First-principles data

[r2SCAN+rVV10] F-covered Au(100) at a coverage of 0.7 F atoms/nm², starting from the clean surface, cell area 1.34 nm² (remark: from a provisional projection): mean ICOHP per F-Au bond, added F with 2 Au neighbors = -1.25 eV, average F–Au ICOBI of added F atoms coordinated to 2 Au = 0.17